DFT results

Calculations on a tetragonal Pt2AgGa2(100) slab (P4/mbm, no. 127) (t_film = 7.4 Å) with PBEsol yield a near-Fermi-level density of states (DOS, window half-width ≈ 0.2 eV) of 0.329 states/eV per atom. Calculations on the (100) surface of U2Co2Al (P4/mbm) (3.5 Å film) with GAM (remark: doubtful) yield a magnetic moment per atom of 0.94 Bohr magnetons per atom. With r2SCAN, we obtain for a neutral vacant Mo site in rhombohedral Ta3W3Mo (R3m, no. 160) (28-atom host supercell, chemical potentials taken from the elemental phases) a formation enthalpy of 5.00 eV. Calculations on a neutral vacant Mg site in hexagonal MgFe2 (P6_3/mmc, no. 194) (periodic cell with 36 atoms) with r2SCAN yield a near-Fermi-level density of states (DOS, window half-width ≈ 0.4 eV) of 0.728 states/eV per atom, a spin polarisation near the Fermi level of -53.44 %, a M_tot per cell of 60.08 Bohr magnetons and a maximum spin magnetic moment on a single atom of 2.792 Bohr magnetons. Calculations on tetragonal Ag2CuSbSe4 (I-42m, no. 121) with HISS (remark: doubtful) yield a calculated minimum direct energy gap of 0.381 eV. With PBEsol+DMFT, we obtain for cubic Fe13Ge3 (Pm-3m, no. 221) a largest persistent d-electron local moment in the paramagnet of 2.423 Bohr magnetons and a max. d-shell μ_inst of 2.652 Bohr magnetons. Calculations on tetragonal SrRuAgP (P4/nmm, no. 129) with mBEEF yield a near-Fermi-level density of states (DOS, window half-width ≈ 0.2 eV) of 0.414 states/eV per atom. With r2SCAN+D3(BJ), we obtain for a neutral O vacancy in LuPO4 (I41/a) (24-atom cell) a calculated largest Eg near the Fermi energy of 4.516 eV and a calculated energy gap between occupied and unoccupied states of 4.516 eV. When undoped LuPO4 (I41/amd) is measured, the band gap is 8.3 eV. With PBEsol, we obtain for a tetragonal Ca3Mg2Ag(110) slab (P4/mmm, no. 123) (t_film = 10.5 Å) a surface energy of 0.65 J/m^2. Calculations on Cu2InSe2S (Cc) with HSE06 yield a near-Fermi-level density of states (DOS, window half-width ≈ 0.4 eV) of 0.389 states/eV per atom. Calculations on triclinic Cu3AgZn2Si2S8 (P1, no. 1) with r2SCAN yield an electron effective mass m* of 0.25 m_e. With DD-RSH-CAM, we obtain for Sn at the Ge position in monoclinic Ge2N2O (Cm, no. 8) (substituted fraction x = 1/12) a calculated largest Eg near the Fermi energy of 5.426 eV and a calculated energy gap between occupied and unoccupied states of 5.426 eV. Calculations on Au substituting for Rh (site 2 of 2) in HfNbRh6 (P-6m2) (1 in 18) with TM (remark: doubtful: it includes the strain energy of another functional's geometry) yield a ΔE_sub of 0.37 eV. With rev-vdW-DF2, we obtain for a sheet of NbSnS2Se2 (C2/m) (2 layers) a near-Fermi-level density of states (DOS, window half-width ≈ 0.2 eV) of 0.434 states/eV per atom. Calculations on a neutral La vacancy in LaRu2Ga3 (P6/mmm) (36-atom cell) with r2SCAN+SOC yield a near-Fermi-level density of states (DOS, window half-width ≈ 0.4 eV) of 0.739 states/eV per atom. With HSE06, we obtain for rhombohedral WO3 (R-3c, no. 167) a strong-absorption onset (α = 10 μm⁻¹) of 2.828 eV, a reflectance (589 nm) of 24.29 %, an index of refraction at 589 nm of 2.944, an extinction coefficient κ (λ = 589 nm) of 0.003, an index of refraction at 193 nm of 1.256 and an extinction coefficient κ (λ = 193 nm) of 2.121. In experiments on WO3 (P21/c), the refractive index is 2.5 (single crystal, 298 K, mean of principal indices, modified Chaulnes method). Calculations on neutral Cu on the Au site in tetragonal PtAu2Cu4 (I4/mmm, no. 139) (28-atom host supercell, chemical potentials taken from the elemental phases) with PET-MAD-S 1.6 (machine-learned potential) yield a formation enthalpy of 0.33 eV. With PET-OMat-S (machine-learned potential), we obtain for Sb at the Ca position in orthorhombic CaCu3O4 (Cmmm, no. 65) (substituted fraction x = 1/4) a ΔE_sub of 4.34 eV. With HSE06+D3(BJ), we obtain for a neutral vacant I site (next to 1 Bi, 8 I, 4 O and 4 Y) in tetragonal YBiO2I2 (P4mm, no. 99) (periodic cell with 24 atoms) (remark: doubtful) a M_tot per cell of 0.000 Bohr magnetons and a maximum spin magnetic moment on a single atom of 0.000 Bohr magnetons. Calculations on a monoclinic BaSrCrO4(110) slab (P2_1/m, no. 11) (t_film = 8.0 Å) with HSE06 yield a maximum spin magnetic moment on a single atom of 1.629 Bohr magnetons. With optB88-vdW, we obtain for neutral Pt on the S site (site 2 of 4) in monoclinic NbSnPt2S8 (C2/m, no. 12) (24-atom host supercell, chemical potentials taken from the elemental phases) (remark: doubtful: it includes the strain energy of another functional's geometry) a formation enthalpy of 1.27 eV. With HSEsol, we obtain for Hf at the Zr position in tetragonal Zr2PbO2 (I4/mmm, no. 139) (doped with 25% hafnium) a near-Fermi-level density of states (DOS, window half-width ≈ 0.4 eV) of 0.342 states/eV per atom. With PBEsol, we obtain for Cr at the Te position (site 5 of 5) in rhombohedral Ga7Te10 (R32, no. 155) (substituted fraction x = 1/20) a calculated energy gap between occupied and unoccupied states of 0.066 eV. Calculations on a tetragonal HfPdCu(110) slab (I4mm, no. 107) (t_film = 14.3 Å) with r2SCAN (remark: doubtful) yield a near-Fermi-level density of states (DOS, window half-width ≈ 0.2 eV) of 0.423 states/eV per atom.